| Formula | Space group | Case | Method | Remark | Result | observed |
|---|---|---|---|---|---|---|
| tetragonal BaMnSO2 | P4/mmm | - | DFT-r2SCAN | - | highest spin moment of any atom 2.790 Bohr magnetons | - |
| MgB2CrO6 | R-3 | - | DFT-r2SCAN | - | highest spin moment of any atom 2.230 Bohr magnetons | - |
| monoclinic SnSiO4 | P2 | - | DFT-HSE06 | - | calculated minimum direct energy gap 4.624 eV | - |
| hexagonal Zr3Si3N8 | P-6 | on the lattice of Ge3Si3N8 | HSE06@PBE | doubtful: a control may not isolate what it is meant to, or may not be quite as described | calculated minimum direct energy gap 2.115 eV | - |
| cubic Sr2HfPbO6 | Fm-3m | - | MACE-MPA-0+D3(BJ) (machine-learned potential) | - | lowest zone-center optical phonon frequency (negative if imaginary) -192.4 cm^-1 | - |
| monoclinic SnGe3SSe3 | Pm | +3% uniaxial strain along [001], other dimensions held | rev-vdW-DF2 | - | directionally averaged hole effective mass (harmonic mean) 0.297 mₑ; strain-induced change in total energy 3.146 meV per atom; axial stress under uniaxial loading (tensile positive) 1.398 GPa | - |
| Mg2LuTaO6 | P4/mmm | - | SevenNet-l3i5 (machine-learned potential) | - | cell volume per atom 14 Å³ per atom | - |
| trigonal BiGe2GaSe5 | P3m1 | - | rVV10 | - | heat of formation -0.3 eV per atom | - |
| tetragonal Ca3AsTaO7 | I4mm | - | WC | doubtful | DOS near EF (about ±0.4 eV) 0.054 states/eV per atom | - |
| B5P3As2 | R3m | +3% biaxial strain in the (0001) plane | SCAN | - | calculated electronic band gap 1.3 eV | - |
| rhombohedral Mg2WGeO6 | R3 | - | PET-OMat-S (machine-learned potential) | - | bulk modulus B 129 GPa | - |
| Ta3TiC4 | Pm-3m | - | MACE-MPA-0 (machine-learned potential) | - | G_VRH 223.1 GPa; modulus of elasticity (Hill average) 551.7 GPa; elastic stiffness constant C11 715.2 GPa; elastic stiffness constant C12 165.7 GPa; elastic stiffness constant C44 194.1 GPa; Poisson's ratio (Voigt–Reuss–Hill average) 0.236 | - |
| Sc2SeTe2 | - | sheet | DFT-PBEsol | without LO-TO splitting | maximum zone-center phonon frequency (no LO-TO splitting) 256 cm^-1 | - |
| cubic ZrO2 | - | - | DFT-PBEsol | - | calculated electronic band gap 3.3 eV | band gap = 5.8 eV (cubic fluorite, indirect) |
| tetragonal La2TiFeO6 | P4/mmm | - | DFT-PBE | - | heat of formation -2.8 eV per atom | - |
| rhombohedral BiFeO3 | - | +3.6% biaxial strain in the (0001) plane, other dimensions held | DFT-PBE | - | magnetic moment per atom 0.0 μ_B/atom | BiFeO3 (perovskite): saturation moment per atom = 0.01 μB (in a saturating field, 5 K, weak ferromagnetism of canted antiferromagnet, epitaxial film, SQUID magnetometry) |
| tetragonal CeLaCo2Si2 | P4mm | - | DFT-PBEsol | - | highest spin moment of any atom 0.473 Bohr magnetons | - |
| zinc-blende AlP | F-43m | -1.2% biaxial strain in the (110) plane | DFT (LDA) | without LO-TO splitting | maximum zone-center phonon frequency (no LO-TO splitting) 450 cm^-1 | unstrained AlP (zincblende, F-43m): zone-centre TO phonon = 54.62 meV, or 440.5 cm⁻¹ (300 K) |
| double perovskite Ba2YBiO6 | - | - | DFT-PBEsol | - | bulk modulus B 127 GPa | - |
| cubic KTaO3 | - | +1.6% biaxial strain in the (111) plane | DFT-PBE | doubtful: the result may have an error that comes from the set-up or the analysis | electron effective mass 0.42 mₑ | unstrained KTaO3 (perovskite, Pm-3m): electron mass = 0.8 m_e (density-of-states, Seebeck coefficient) |
| trigonal InAl4GaN6 | P3m1 | - | DFT-PBEsol | - | electron effective mass 0.36 mₑ | - |
| rhombohedral ScAlO3 | R3c | - | DFT (LDA) | - | Debye temperature from elastic constants 797.5 K | - |
| orthorhombic ZrAs2 | Pnma | +4.5% biaxial strain in the (100) plane, other dimensions held | PET-OMAD-S (machine-learned potential) | - | strain-induced change in total energy 56.98 meV per atom; avg. in-plane stress (+ = tension) 9.842 GPa | - |
| tetragonal La2Cu2Mg | P4/mbm | - | LDA (VWN) | - | DOS near EF (about ±0.2 eV) 0.977 states/eV per atom | - |